Calculated properties

Task: estimate the r2SCAN + transition-state theory result for interstitial hydrogen in amorphous indium zinc oxide (In:Zn = 1:5) (mean over samples) (remark: a learned potential made the glass; the activation energy is too high, to judge by measurements).
Answer: log10 D (cm²/s) at 100 °C, E_F at the CBM, with trapping in charge state -1 -16.2, log10 D (cm²/s) at 200 °C, E_F at the CBM, with trapping in charge state -1 -13.1, log10 D (cm²/s) at 300 °C, E_F at the CBM, with trapping in charge state -1 -11.1 and log10 D (cm²/s) at 400 °C, E_F at the CBM, with trapping in charge state -1 -9.7